Calculated properties

rhombohedral perovskite lanthanum aluminum oxide, Al-site Rh by HSE06 hybrid DFT → d_min(Rh–O), q = -1 2.03 Å, distance of the Rh atom from the lattice site, charge -1 0.00 Å, d_min(Rh–O), q = -2 2.16 Å, distance of the Rh atom from the lattice site, charge -2 0.01 Å
cubic strontium titanium oxide (space group #221), Ti-site Rh by DD-RSH-CAM → d_min(Rh–O), q = +3 1.83 Å, distance of the Rh atom from the lattice site, charge +3 0.05 Å, d_min(Rh–O), q = +2 1.88 Å, distance of the Rh atom from the lattice site, charge +2 0.00 Å, d_min(Rh–O), q = +1 1.84 Å, distance of the Rh atom from the lattice site, charge +1 0.00 Å
ordered Hf0.5Zr0.5O2 (space group #65), Hf-site Rh by r2SCAN meta-GGA → d_min(Rh–O), q = +2 1.94 Å, distance of the Rh atom from the lattice site, charge +2 0.00 Å, d_min(Rh–O), q = -1 2.07 Å, distance of the Rh atom from the lattice site, charge -1 0.00 Å, d_min(Rh–O), q = -2 2.10 Å, distance of the Rh atom from the lattice site, charge -2 0.00 Å
yttrium aluminum garnet (Y3Al5O12), Y-site Rh by HSE06 hybrid DFT (remark: this charge state isn't settled) → d_min(Rh–O), q = +3 1.98 Å, distance of the Rh atom from the lattice site, charge +3 0.45 Å